Simulation summary

rutile SnO$_{2}$, (Al$_{Sn}$–Sb$_{Sn}$) defect complex, charge +1, spin 1/2, about C1 symmetry, nucleus: Sn with 6 O at 2.06 to 2.10 Å, 4.85 Å from the atom with the most spin by HSE06 hybrid DFT (remark: the isotropic part lacks core polarization) -> ¹¹⁹Sn isotropic hyperfine parameter 14.1 MHz, axial component b of the tin-119 hyperfine tensor (A∥ = A$_{iso}$ + 2b) -0.72 MHz
monoclinic HfO$_{2}$ (P2$_{1}$/c), (Sn$_{Hf}$–Li$_{i}$) defect complex, charge 0, spin 1/2, about C1 symmetry, nucleus: Sn with 6 O at 2.05 to 2.45 Å and 1 Li at 2.40 Å, part of the defect and with the most spin by HSE06 hybrid DFT (remark: this charge is never the stable one; the isotropic part lacks core polarization) -> ¹¹⁹Sn isotropic hyperfine parameter -24330 MHz, axial component b of the tin-119 hyperfine tensor (A∥ = A$_{iso}$ + 2b) -110 MHz